Calculated properties

Calculations on threefold-coordinated F in 2 nm HfO2 on 1.43 nm SiO2 with a −0.2 V dipole with HSE06 trap levels in multiphonon rate equations with Poisson's equation yield a threshold drift as log₁₀(ΔVTH/1 mV) of -0.709.